Simulation summary

compound & space group & case & theory & remark & result \\
\hline
Pt4S3Se3Te2 & P1, no. 1 & Sb_{Te} center (site 1 of 2), 1 of 4 replaced & rVV10 & - & DOS near E_F (about ±0.4 eV) 0.376 states/eV per atom \\
Co3PdNi3 & I4mm & (100) surface, 6.3 Å film & r2SCAN & - & surface energy 2.29 J/m² \\
Pt4PdZn5 & P4/mmm, no. 123 & - & r2SCAN & - & formation energy per atom -0.62 eV atom⁻¹ \\
tin(II) bromide (SnBr2) & P6_3/m, no. 176 & (10-11)-oriented surface, 8.1 Å thick & SG4 & - & conduction band minimum below the vacuum level 3.21 eV \\
MoPt9In2 & P4/mmm & Zn substituting for Pt (site 3 of 4), 1 in 18 & OFR2 & doubtful: it includes the strain energy of another functional's geometry & substitution energy 0.04 eV \\
Nb3Cd2 & Fmmm, no. 69 & - & r2SCAN & - & average volume per atom 19.2 Å3/atom \\
Ti3Cu2 (101) surface & I4/mmm, no. 139 & 12.0 Å thick & LDA & - & DOS near E_F (about ±0.2 eV) 1.228 states/eV per atom \\
CsGaO2 & C2/m, no. 12 & - & PBEsol & - & average volume per atom 14.5 Å3/atom \\
La2YIn3Te6 & C2/m & neutral Te-on-In antisite (site 1 of 2), 36-atom cell, from the pure elements & r2SCAN+SOC & doubtful: it includes the strain energy of another functional's geometry & formation enthalpy 1.08 eV \\
LiRuO3 (001) surface & Pnma, no. 62 & 10.0 Å thick & r2SCAN+D3(BJ)-ATM & - & surface energy 1.19 J/m² \\
AlB2-type VB2 & P6/mmm & neutral N interstitial, 24-atom cell, B-rich & LDA & doubtful: it includes the strain energy of another functional's geometry & formation enthalpy 3.80 eV \\
Nb6PtAg & Pm-3, no. 200 & Cu_{Pt} center, 1 of 4 replaced & PBEsol & - & DOS near E_F (about ±0.4 eV) 1.045 states/eV per atom \\
Sc3Zr (11-20) surface & P-6m2, no. 187 & 6.5 Å thick & r2SCAN+SOC & - & DOS near E_F (about ±0.2 eV) 1.654 states/eV per atom \\
AgNi5Te8 & I-4m2 & neutral Ni vacancy (6-fold site), 28-atom cell & r2SCAN & - & average displacement of first-nearest-neighbor atoms away from the defect site -0.004 Å; maximum host-atom displacement 0.146 Å \\
Co2NiPt3Si6 & Pm, no. 6 & - & rSCAN & doubtful: it includes the strain energy of another functional's geometry & formation energy per atom -0.46 eV atom⁻¹ \\
Bi4SeS & P-3m1 & I substituting for Se, 1 in 6 & r2SCAN & - & unit cell dimension a 4.236 Å; unit-cell parameter c 24.64 Å; average of the 3 shortest interatomic distances from the doping site 3.340 Å; ΔV/V (per-atom volumes) 3.667 % \\